Calculated properties

* hexagonal gadolinium sesquioxide(0001) surface, 6.0 Å film: DFT-PBE ionization energy 5.86 eV
* rhombohedral aluminum(III) oxide(11-20) surface in No. 160, 6.1 Å film: DFT-PBE surface energy 1.01 J/m2; vs measured: Al2O3 (phase not stated): mean surface energy 0.905 J/m² (face)